YHBr2 in P63/mmc; PBEsol+U+SOC; average electron effective mass: 0.96 m_e
BaSrAl2Ga2O8 in P-3; DFT-r2SCAN; average electron effective mass: 0.40 m_e
MoW$_{3}$O$_{12}$ (molybdenum tungsten oxide) in P1; HISS; average electron effective mass: 0.51 m_e
CuAgGa2S2Se2 in P1; HLE17; average electron effective mass: 0.18 m_e
MgAgAlTe$_{3}$ (magnesium silver aluminum telluride) in Cm; DFT-PBEsol; average electron effective mass: 0.14 m_e
HgZn5S3Se3 in P3m1; WC; average electron effective mass: 0.10 m_e
YBr2Cl in P1; rev-vdW-DF2 (remark: doubtful); average electron effective mass: 1.78 m_e
Cs$_{2}$AcLaSe$_{4}$ (cesium actinium lanthanum selenide) in P2/m; DFT-HSE06 (remark: doubtful); average electron effective mass: 0.52 m_e
K$_{5}$H$_{4}$Cl in Immm; SOGGA; average electron effective mass: 0.61 m_e
CsRb$_{2}$Au$_{3}$Sb$_{2}$ (cesium rubidium gold antimonide) in R$\bar{3}$m; SCAN (remark: doubtful); average electron effective mass: 0.35 m_e
Sb2S2Se in R-3m; PBEsol+D3(BJ); average electron effective mass: 0.19 m_e
Mg3HgO4 in P-6m2; DFT-r2SCAN (remark: doubtful: the gap is so narrow that the bands may be inverted); average electron effective mass: 0.13 m_e